Formula & Symmetry & System & Method & Remark & Result \\
\hline
MgPtAgGa(110) slab & F$\bar{4}$3m, No. 216 & 8.9-Å-thick slab & HISS & - & density of states N(E) averaged over approximately E$_F$ ± 0.2 eV 0.306 states/eV per atom \\
YbCuAs$_2$(100) slab & P4/nmm, No. 129 & 3.9-Å-thick slab & r2SCAN & doubtful & density of states N(E) averaged over approximately E$_F$ ± 0.2 eV 1.925 states/eV per atom \\
Ta$_4$WC$_5$ & I4/mmm, No. 139 & - & r2SCAN & - & density of states N(E) averaged over approximately E$_F$ ± 0.2 eV 0.351 states/eV per atom \\
Sr$_3$InAlSi$_2$(010) slab & Imm2, No. 44 & 7.2-Å-thick slab & HSE12s & doubtful & density of states N(E) averaged over approximately E$_F$ ± 0.2 eV 0.509 states/eV per atom \\
Mn5Rh & P-62m & (10-10) surface, 3.8 Å film & PBEsol & doubtful: the cells may differ in a second way, such as a distortion that only some of them made, so their differences needn't come from the stated change & density of states N(E) averaged over approximately E$_F$ ± 0.2 eV 1.030 states/eV per atom; near-E$_F$ spin polarization 36.71 %; maximum local spin moment 3.889 Bohr magnetons \\
TaRu & - & (010)-oriented film, roughly 10 Å in thickness, outermost Ru sites occupied by Cu & WC & - & density of states N(E) averaged over approximately E$_F$ ± 0.2 eV 0.849 states/eV per atom \\
Sc$_3$Ir$_2$Zn(110) slab & P4/mmm, No. 123 & 6.7-Å-thick slab & r2SCAN & doubtful & density of states N(E) averaged over approximately E$_F$ ± 0.2 eV 0.691 states/eV per atom \\
TaMn & - & (110)-oriented film, roughly 13 Å in thickness, outermost Mn sites occupied by Co & HSE12 & - & density of states N(E) averaged over approximately E$_F$ ± 0.2 eV 0.203 states/eV per atom \\